corundum (alumina), interstitial iridium, charge -2, spin 1/2, about C1 symmetry, nucleus: O with 3 Al at 1.81 to 1.92 Å and 1 Ir at 2.31 Å, part of the defect, 2.31 Å from the atom with the most spin
functional: r2SCAN on HSE06 geometries
remark: a lower, rearranged state exists; in a test radical the isotropic part was over 25% off the all-electron value
a_iso(¹⁷O): -112 MHz
anisotropic ¹⁷O hyperfine coupling constant b (A∥ = a + 2b): -27.7 MHz

monoclinic zirconia, nitrogen–scandium defect pair (N_O–Sc_Zr), charge -1, spin 1/2, on the O site with 4 Zr at a mean 2.21 Å, about C1 symmetry, nucleus: O with 3 Zr at 2.13 to 2.25 Å and 1 Sc at 2.20 Å, 2.75 Å from the atom with the most spin
functional: DD-PBE0 on HSE06 geometries
remark: this charge is never the stable one
a_iso(¹⁷O): -9.39 MHz
anisotropic ¹⁷O hyperfine coupling constant b (A∥ = a + 2b): -5.16 MHz
¹⁷O nuclear quadrupole coupling e²Qq/h: -0.78 MHz
net unpaired spin inside the atomic Voronoi polyhedron: 0.029 electrons

monoclinic hafnium oxide, calcium–nitrogen defect pair (Ca_Hf–N_O), charge -2, spin 1/2, on the O site with 4 Hf at a mean 2.20 Å, about C1 symmetry, nucleus: O with 3 Hf at 2.04 to 2.17 Å, 2.77 Å from the atom with the most spin
functional: PBEsol on HSE06 geometries
a_iso(¹⁷O): -7.29 MHz
anisotropic ¹⁷O hyperfine coupling constant b (A∥ = a + 2b): -7.10 MHz
¹⁷O nuclear quadrupole coupling e²Qq/h: -0.55 MHz
net unpaired spin inside the atomic Voronoi polyhedron: 0.045 electrons